Ba3Pd2Ga2 (Immm) was studied in PET-OMAD-S (machine-learned potential), where its min. optical phonon freq. at Γ (imag. as negative) equals 16.44 cm-1.
SrMoF6 (C2) was studied in hybrid DFT (HSE06), where its maximum atom-resolved spin moment equals 1.731 μ_B.